Computed values

| Formula | System | Method | Remark | Absolute height of the 1st of 2 peaks in the oxygen K-edge absorption spectrum [Mb] | O K-edge absorption cross section at the 2nd of 2 peaks [Mb] |
|---|---|---|---|---|---|
| amorphous-phase InGaZnO4 | O atom (neighbours Ga at 1.87 Å (which has 4 O), Ga at 1.90 Å (4 O), In at 2.13 Å (5 O); 2.42 Å from the defect) at an O vacancy (charge +2; the missing O was bonded to 3 In and 1 Ga; nearest metals In at 2.2 Å, Ga at 2.4 Å, In at 2.4 Å, In at 2.6 Å and Ga at 3.4 Å), convolved with a 1 eV broadening function, energies calibrated on the observed peak of ZnO | r²SCAN with half a core hole | not checked against measurements; a learned potential made the glass | 1.58 | 0.84 |